Computed values

r2SCAN on HSE06 geometries predicts that barium replacing zirconium in m-zirconia (charge -1, spin 1/2, about C1 symmetry, nucleus: Zr with 7 O at 2.01 to 2.74 Å, 2.74 Å from the atom with the most spin) (remark: this charge is never the stable one; the isotropic part is numerically unsure by about 3 MHz; the isotropic part lacks core polarization; in a test radical the isotropic part was over 25% off the all-electron value) has a ⁹¹Zr isotropic hyperfine coupling constant of 9.09 MHz. PBEsol on HSE06 geometries predicts that Mg on Hf's site next to Sr on Hf's site in HfZrO4 (space group Pc) (polar orthorhombic phase, Hf and Zr in alternate (001) planes, charge -1, spin 1/2, about C1 symmetry, nucleus: Zr with 7 O at 2.04 to 2.50 Å, 3.46 Å from the atom with the most spin) (remark: this charge is never the stable one; the isotropic part is numerically unsure by about 3 MHz; the isotropic part lacks core polarization) has a ⁹¹Zr isotropic hyperfine coupling constant of 4.53 MHz. HSE06 predicts that a pair made of zirconium replacing aluminum and zirconium replacing aluminum in aluminum nitride (charge +1, spin 1/2, about Cs symmetry, nucleus: Zr with 4 N at 2.04 to 2.09 Å, part of the defect and with the most spin, mean of 2 alike) (remark: hardly checked against measurements for such a metal; much of the isotropic part may be the PAW potential's error; the isotropic part is numerically unsure by about 3 MHz; the orbital term is left out, and may be large; the isotropic part lacks core polarization) has a ⁹¹Zr isotropic hyperfine coupling constant of -11.2 MHz.